First-principles data

interstitial Rh in amorphous LaAlO₃, q = +2, average of the lowest-energy sites of the cells / r²SCAN (remark: a learned potential made the glass) / Bader charge of Rh 0.90 e / net spin moment 1 μB
NbN (P-6m2), Rh migration by the vacancy mechanism, on Nb's site, paired with a vacancy of Nb / r²SCAN / Bader charge of Rh (at the transition state) 0.34 e / magnetic moment of Rh (at the transition state) 0 μB / relaxation volume (at the transition state) -1.6 Å³ / shortest Rh-N distance (at the transition state) 2.17 Å / shortest Rh-Nb distance (at the transition state) 2.64 Å
IrSi (Pnma), Rh_Ir / r²SCAN / Bader charge of Rh -0.76 e / magnetic moment of Rh 0 μB / relaxation volume -0.7 Å³ / shortest Rh-Si distance 2.40 Å / shortest Rh-Ir distance 2.82 Å
interstitial Rh in amorphous Nb₂O₅, q = +3, mean over supercells / r²SCAN (remark: a learned potential made the glass) / Bader charge of Rh (at the start of migration) 1.42 e / net spin moment (at the start of migration) 0.0 μB / distance from Rh to its nearest atom (at the start of migration) 1.92 Å / strain energy of the glass (at the start of migration) 4.17 eV
Ru (P6₃/mmc), rhodium diffusion by exchange with a vacancy, substitutional on the Ru site, paired with V_Ru / r²SCAN / Bader charge of Rh (in the lowest state) -0.23 e / magnetic moment of Rh (in the lowest state) 0 μB / relaxation volume (in the lowest state) -4.0 Å³ / shortest Rh-Ru distance (in the lowest state) 2.64 Å
an extra Rh atom in amorphous CaMgSi2O6, charge +1, mean over cells / r²SCAN (remark: a learned potential made the glass) / Bader charge of Rh (at the transition state of migration) 0.48 e / net spin moment (at the transition state of migration) 1 μB / distance from Rh to its nearest atom (at the transition state of migration) 2.06 Å / strain energy of the glass (at the transition state of migration) 2.17 eV
bare Rh(111), surface Rh atom (bonded to 9 Rh, and to C and Ru of the adsorbate; 0.2 Å above the adsorbate-free surface's top heavy atom) beside intact adsorbed Ru(EtCp)2, coverage 1.01 per nm² / r2SCAN on r2SCAN+rVV10 geometries (remark: partly dissociated, with a bond stretched by over 18%) / Bader charge of Rh (ground state) 0.03 e / Bader charge of Rh (with the core hole, counting its charge) -0.09 e
an extra Rh atom in amorphous Sc2O3, charge +2, mean over cells' lowest sites / r²SCAN (remark: a learned potential made the glass) / Bader charge of Rh 0.84 e / net spin moment 1 μB
an extra Rh atom in amorphous Ge2As3Se5, charge +3, mean over cells' lowest sites / r²SCAN (remark: a learned potential made the glass; the guest binds to a flaw of the glass in some cells) / Bader charge of Rh 0.10 e / net spin moment 0.0 μB